At the r2SCAN+D3(BJ) level, the point defect Cd_{Ag} in monoclinic Ca2Pd2Ag in C2/m (1 out of 6) shows an electronic density of states near the Fermi level (within about 0.4 eV) of 0.339 states/eV per atom.
At the r2SCAN+SOC level, the point defect Zr_{Hf} in tetragonal Hf4AlP in I422 (1 out of 16) (remark: doubtful: it includes the strain energy of another functional's geometry) shows a substitutional energy of -0.08 eV.
At the PET-MAD-S 1.6 (machine-learned potential) level, the (110) surface of AlVO4 in Cmcm (9.1 Å film) shows a specific surface energy of 1.47 J/m^2.
According to PET-OMat-S (machine-learned potential), Na substituting for K in KHO in P21/c (1 in 24) has a substitutional energy of 0.18 eV.
According to PET-OMAD-S (machine-learned potential), monoclinic Pt2ZnAu in C2/c has a volume of 15.1 Å³/atom.
According to PET-OMat-S (machine-learned potential), the point defect Si_{Ge} (q = 0) (site 1 of 3) in orthorhombic Ge3Si6C in Imm2 (pure-element reservoirs, 50-atom supercell) has a formation energy E_f of -0.12 eV.
According to r2SCAN, monoclinic Li6Ce2BiAs3 in Cm (remark: doubtful: it includes the strain energy of another functional's geometry) has a ΔE_f of -0.98 eV atom⁻¹.
According to rVV10, VSnS4 in C2/m has an a of 23.36 angstrom, a lattice parameter b of 3.523 angstrom, a c lattice constant of 6.392 angstrom, a mass density of 3.898 g/cm³, an average nearest-neighbor distance ⟨d_NN⟩ of 2.417 angstrom and a β angle of the conventional unit cell of 105.2 deg.